Task: estimate the PBEsol result for Nb7Ge (space group I4/mmm).
Answer: calculated density 8.741 g/cm^3, mean nearest-neighbour distance 2.809 Å, a-axis length 4.611 Å, unit-cell edge length c 12.92 Å and average distance from the Nb site to its first coordination shell 2.944 Å